We ran PBEsol on Be3Sn3Se4Te2 (P3m1, No. 156) and found that its computed energy band gap is 0.00 eV. We ran MS2 on Au3Li2NaC6 (R32, No. 155) and found that its computed energy band gap is 1.63 eV. When B19 PtV (uniaxial strain ∥ [010]: +0.8%) is calculated with HSE06, the computed energy band gap is 0.00 eV. We ran rSCAN on Nb2TaAsP2 (Imm2, No. 44) and found that its computed energy band gap is 0.00 eV.